Computed values

[r2SCAN+SOC] tetragonal ZrO2, -3% equibiaxial strain in (001): E(ε) − E(0) = 38.48 meV atom⁻¹, mean in-plane normal stress in the tension-positive convention = -18.88 GPa
[PBE+U] ErCr7O12 (space group #204): heat of formation = -2.4 eV per atom